r2SCAN+rVV10 gives hexagonal Ba3Sr3Sb2P4 in P-62m a pressure coefficient of the band gap dE_g/dP of 0.2 meV/GPa, a calculated band gap volume deformation potential of -0.01 eV, a calculated rate of change of the minimum vertical gap with the natural logarithm of volume of 0.54 eV and a bulk modulus (K) of 40.8 GPa. r²SCAN gives orthorhombic Pd5Zn6 in Immm an average volume of palladium atoms by Bader partitioning of 17.3 Å3 and an average volume of zinc atoms by Bader partitioning of 12.5 Å3. r²SCAN gives tetragonal Pd3PtAu12 in P4/mmm an average volume of palladium atoms by Bader partitioning of 15.3 Å3, an average volume of platinum atoms by Bader partitioning of 17.3 Å3 and an average volume of gold atoms by Bader partitioning of 17.2 Å3. r²SCAN gives tetragonal ScPt9Al2 in P4/mmm an incompressibility of 238 GPa. r²SCAN predicts that tetragonal Sc5PtCu4 in P4/mmm has an interband ε_2 at 0.5 eV of 65, an interband ε_2 at 0.75 eV of 26, an interband ε_2 at 1 eV of 15, an interband ε_2 at 1.25 eV of 8.6, an interband ε_2 at 1.5 eV of 6.9 and an interband ε_2 at 2 eV of 6.5. r²SCAN gives cubic ScMgFe4 in F-43m a saturation magnetization of 1.18 T and an electron spin polarisation at ε_F of -59 %. r2SCAN shifted to the HSE06 gap gives orthorhombic Hg5O4Br2 in Ibam a calculated energy difference ΔE (absorption onset minus band gap) of 0.93 eV, a direct absorption onset at α = 10 μm⁻¹ of 2.75 eV, an absorption coefficient at 589 nm from direct transitions of 1.4 per μm and a photovoltaic efficiency limit of a 0.5 μm film from direct optical transitions of 11.9 %. r²SCAN predicts that cubic NiIrP in F-43m has a Ni 3d PDOS at E_F (states/eV/Ni atom) of 0.62, an Ir 5d PDOS at E_F (states/eV/Ir atom) of 0.48 and a P 3p PDOS at E_F (states/eV/P atom) of 0.23.